DFT results

compound  symmetry  case  expt.  functional  remark  result
AlB2-type yttrium disilicide  -  As_{Si} center, x_As = 6.25%  -  DFT (r2SCAN)  -  electronic density of states near the Fermi level (within about 0.4 eV) 0.477 states/eV per atom
MnSe  P63mc  (10-10) surface, 3.6 Å film  -  SCAN+rVV10  not the ground state  maximum site-projected spin moment 4.504 μ_B
La-Pd-Al compound LaPd₂Al₂  P4/nmm  Ag_{Pd} center (4-fold site), 1 out of 16  -  DFT (r2SCAN)  -  substitutional energy 1.32 eV
La₂PtSi₂ (lanthanum platinum silicide)  C2/m  (010) slab, d_slab = 8.6 Å  -  hybrid DFT (HSE06)  -  electronic density of states near the Fermi level (within about 0.2 eV) 0.495 states/eV per atom
Ca₂SnO₄ (calcium orthostannate)  Pbam  Rh_{Sn} center, 1 out of 4  -  DFT (r2SCAN)  -  total magnetic moment per cell 1 μ_B; maximum site-projected spin moment 0.617 μ_B
CoTeMoO₆  P2₁2₁2  -  -  DFT (r2SCAN)  not the ground state  net magnetization 0.33 Bohr magnetons per atom
Ti2V2C3N  R-3m  (11-20) surface, 4.4 Å film  -  DFT (r2SCAN)  -  surface energy γ 3.48 J/m^2
Nb5V2CN6  P3m1  P substituting for N (site 2 of 6), 5.56% P  -  DFT (PBEsol)  -  electronic density of states near the Fermi level (within about 0.4 eV) 0.325 states/eV per atom
Zn2Sn2P3Sb  C2  Se substituting for Sb, 1 in 4  -  hybrid DFT (HSE06)  -  substitutional energy 0.00 eV
CoPtGeSi  Pmc2₁  Ni_{Co} center, 1 out of 8  -  DFT (r2SCAN)  -  electronic density of states near the Fermi level (within about 0.4 eV) 0.245 states/eV per atom
orthorhombic perovskite zinc metagermanate  -  (001) slab, d_slab = 5.0 Å  -  HSEsol  -  E_vac − E_VBM 7.64 eV
Zr-Cd compound ZrCd  P4/nmm  Cd_{Zr}[0] center, supercell size: 36 atoms  -  DFT-LDA  -  electronic density of states near the Fermi level (within about 0.4 eV) 0.739 states/eV per atom
Nb-Fe-Ni-Ga compound NbFeNiGa  I-4m2  (100) slab, d_slab = 3.8 Å  -  DFT (PBEsol)  -  E_vac − EF 4.12 eV
MgHf4N5  I4/m  (001) surface, 8.9 Å film  -  r²SCAN+D3(BJ)-ATM  -  electronic density of states near the Fermi level (within about 0.2 eV) 0.166 states/eV per atom
Pd-Ag-Sn compound Pd₅AgSn₃  P6₃/mcm  (10-10) slab, d_slab = 13.7 Å  -  DFT (r2SCAN)  -  E_vac − EF 4.70 eV
ZnTa₂N₄ (zinc tantalum nitride)  Fd-3m  P_{N} center, 1 out of 32  -  hybrid DFT (HSE06)  -  computed maximum gap around the Fermi energy 1.284 eV; computed HOMO-LUMO energy gap ΔEHL 1.284 eV
Y₃Sc₂AlN₆ (yttrium scandium aluminum nitride)  C2/m  V_{Y}[0] center (site 1 of 2), supercell size: 36 atoms  -  HISS  doubtful: the moment doesn't fit the electron count, so bands are partly filled on this k-mesh  computed maximum gap around the Fermi energy 0.910 eV; computed HOMO-LUMO energy gap ΔEHL 0.000 eV; total magnetic moment per cell 2 μ_B; maximum site-projected spin moment 0.481 μ_B
Heusler MnCo₂Si  -  -  band gap 0 eV (full-Heusler, metallic, no gap)  PBEsol+DMFT  -  computed energy band gap 0.00 eV
Ba₂Se₃ (barium selenide)  P-1  -  -  PBEsol+D3(BJ)  -  computed smallest valence-to-conduction band gap at the same k-point 1.359 eV
spinel copper cobaltite  -  V_{Co}[0] center, supercell size: 28 atoms  -  DFT (r2SCAN)  -  average displacement of first-nearest-neighbor atoms away from the defect site 0.177 Å; max. displacement of host atoms 0.234 Å
CaNiCN  P4/nmm  (100) surface, 10.3 Å film  -  r²SCAN+rVV10  -  electronic density of states near the Fermi level (within about 0.2 eV) 0.418 states/eV per atom
BaCo₂P₄ (barium cobalt phosphide)  I4/mmm  Fe_{Co} center, 1 out of 8  -  DFT (r2SCAN)  -  substitutional energy 0.43 eV
Cs₂InBr₃Cl₂  Cm  -  -  SG4  -  computed energy band gap 2.94 eV
Ti-Au compound TiAu₄  I4/m  -  -  DFT-LDA  -  computed energy band gap 0.00 eV